Computed values

With HSE06, we obtain for NbPt2 (space group Immm, no. 71) (remark: doubtful: it includes the strain energy of another functional's geometry) a heat of formation of -0.86 eV atom⁻¹.
With r2SCAN, we obtain for Sn3Ge3S2Se2Te2 (space group Pmn21, no. 31) ((2,2) superlattice) a ρ_calc of 5.452 g cm⁻³, an avg. NN distance rNN of 2.669 angstrom, a lattice parameter along the a axis of 5.913 angstrom, a cell parameter along the b axis of 8.197 angstrom, a cell parameter along the c axis of 13.21 angstrom and an average distance between Ge and its 6 nearest neighbours of 2.974 angstrom.
Calculations on FePdNi4 (space group P-3m1) (1 + 1 superlattice) with AM05 (remark: doubtful: it includes the strain energy of another functional's geometry) yield a heat of formation of 0.06 eV atom⁻¹.
With HSE06+D3(BJ), we obtain for a sheet of TaSe2 (two layers, parallel, Se over Ta) a N(E) within ~0.2 eV of EF of 0.472 states/eV per atom.
With HSE06, we obtain for CdHgP4 (space group F222) (remark: doubtful: it includes the strain energy of another functional's geometry) a heat of formation of -0.07 eV atom⁻¹.
Calculations on FeRuN4 (space group P2/m, no. 10) ((1,1) superlattice) with PBEsol yield a volume of 8.1 Å3/atom.
With r2SCAN, we obtain for ordered NbMo2.5W2.5 (space group P2/c, no. 13) ((2,2) superlattice) an average distance between W and its 8 nearest neighbours of 2.754 angstrom and an average distance between Mo and its 8 nearest neighbours of 2.749 angstrom.
Calculations on Fe3CuBi2Sb2Te4 (space group Pm) (1 + 1 superlattice) with HSE06 (remark: not the ground state; doubtful: it includes the strain energy of another functional's geometry) yield a heat of formation of 0.02 eV atom⁻¹.
With PBEsol, we obtain for BaCoRhAsP (space group C222, no. 21) ((1,1) superlattice) a heat of formation of -0.80 eV atom⁻¹.
With PET-OMat-S (machine-learned potential), we obtain for NbFe2Pt (space group P4/mmm, no. 123) an elastic constant C44 of 118.4 GPa, a highest phonon frequency at q = 0 for the cell used in the calculation of 231.6 cm⁻¹, a Poisson's ratio from the Hill-averaged bulk and shear moduli of 0.195, a polycrystalline longitudinal sound velocity of 4.102 km/s, a transverse elastic wave velocity in the polycrystal of 2.525 km/s and a θD from elastic constants of 344.5 K.
Calculations on YScN2 (space group P4/mmm, no. 123) ((3,3) superlattice) with r2SCAN yield a bulk modulus K of 183 GPa.
With rev-vdW-DF2, we obtain for ordered PdAl0.5Ga0.5 (space group P4/mmm, no. 123) ((1,1) superlattice) a volume of 14.7 Å3/atom.
With PBEsol, we obtain for Mn3Fe3Co2 (space group Pmm2, no. 25) ((1,1) superlattice) a heat of formation of -0.07 eV atom⁻¹.
With HSE06+D3, we obtain for an atomically thin sheet of Po3Bi2 (parallel-stacked bilayer with Po directly above non-interfacial Po) a computed lowest direct bandgap of 0.571 eV and a binding energy per unit area between the two layers of 0.342 J/m^2.
Calculations on LaAgO3 (space group Ama2, no. 40) with r2SCAN yield a median optical transition energy of 3.982 eV.
With PBEsol, we obtain for Cu2GeS3 (space group Imm2, no. 44) a volume of 18.0 Å3/atom.